Calculated properties

We ran PBEsol on a 2D form of TiTaS2Se2 and found that its ΔH_f is -1.01 eV atom⁻¹. When CuAg2Co in Pmm2 is calculated with PBEsol, the average DOS within approximately ±0.2 eV of the Fermi level is 0.952 states/eV per atom, the mean Fermi speed is 2.707 10⁵ m/s, the spin polarisation near the Fermi level is -67.93 % and the largest atomic spin magnetic moment is 1.624 μ_B.